DFT results

transition-state theory on r2SCAN+rVV10 predicts that methylsilane adsorbed on clean p(2×2)-reconstructed Ge(100) surface with asymmetric dimers (1.28 nm² cell, gas at 10 Pa) has a log10 of the equilibrium fractional coverage by the intact molecule, ignoring reactions (250 °C) of -6.7.
r2SCAN+rVV10 gives the reaction Si-O + HF → Si-F + H-O of one molecule with one Si-O bond in densified form of amorphous SiO<sub>2</sub> (at one 1.63 Å bond picked as typical, with the attacked Si bonded to 4 O, and the leaving O to 2 Si at an angle of 148° to the bond) (remark: this method missed its lab check on reaction energies; the glass is a bond-switching model) a free energy of reaction (each gas at 1 bar, 25 °C) of 0.80 eV, a free energy of reaction (each gas at 1 bar, 400 °C) of 1.37 eV and a free energy of reaction (each gas at 1 bar, 900 °C) of 2.11 eV.
rev-vdW-DF2//r2SCAN+rVV10 gives the reaction Mo(NtBu)2(NMe2)2 → Mo(NtBu)2(NMe2)* + NMe2* (Mo(NtBu)2(NMe2)2 = bis(tert-butylimido)bis(dimethylamido)molybdenum) on pristine W(110) (1.48 nm² cell) (remark: not checked against measurements) a reaction energy (from the separated reactants to the adsorbed products) of -5.34 eV.
RPBE ΔSCF on r2SCAN+rVV10 geometries predicts that a surface Ru atom (bonded to 9 Ru, and to N of the adsorbate; level with the adsorbate-free surface's top heavy atom; one of 3 alike) beside intact adsorbed benzotriazole on bare Ru(0001) surface (coverage 0.99 per nm²) (remark: its lab check passed, but had no case like this) has a core-level Ru 3d5/2 binding energy (from the Fermi level, calibrated to one measured line) of 279.73 eV and a core-level Ru 3d5/2 binding-energy shift (relative to the substrate's own line) of -0.27 eV.